Formula & System & Functional & Remark & Log10 of the rate constant of the reaction from the adsorbed state in s⁻¹ (250 °C) \\
\hline
β-Si3N4(0001) with 6.0 OH and 6.0 NH per nm² & reaction O-[C3H9Si]* + Ru(EtCp)2 → O-Ru(EtCp)* + [C3H9Si]EtCp (Ru(EtCp)2 = bis(ethylcyclopentadienyl)ruthenium) at a full inhibitor layer of (dimethylamino)trimethylsilane (bound by SiMe3(NMe2) + H* → SiC3H9* + C2H7N; 2.0 per nm²), 1.50 nm² cell, gas at 10 Pa & transition-state theory on ωB97M-V//r2SCAN+rVV10 & not checked against measurements; from a constrained structure, not a true saddle; the slab has a lower form; with estimated vibrations & -39.4 \\
methyl-terminated amorphous SiO$_2$ with residual OH (2.8 Si-CH$_3$ and 1.4 OH per nm²), a model of SiOCH & reaction [C2H3O2]* + Ru(tmm)(CO)3 → [C2H3O2]Ru(tmm)(CO)2* + CO (Ru(tmm)(CO)3 = tricarbonyl(trimethylenemethane)ruthenium) at a full inhibitor layer of acetic acid (bound by AcOH + OH* → C2H3O2* + H2O; 0.7 per nm²), 1.45 nm² slab cell, gas phase at 10 Pa & transition-state theory on optB88-vdW//r2SCAN+rVV10 & not checked against measurements; an unconfirmed saddle; one patch of a glass that a learned potential made; the slab may have a lower form; with estimated vibrations & -5.8 \\